KGdFeO$_{3}$ (potassium gadolinium iron oxide) (Cmcm) | DFT-HSE06 | theoretical least direct gap: 2.41 eV